Simulation summary

1T-CCl2Sc2 was studied in HSE06+D3(BJ), where its formation energy from the elements equals -1.85 eV atom⁻¹.
Ir2Ti (space group No. 65) was studied in MACE-MPA-0 (machine-learned potential), where its formation energy from the elements equals -0.76 eV atom⁻¹.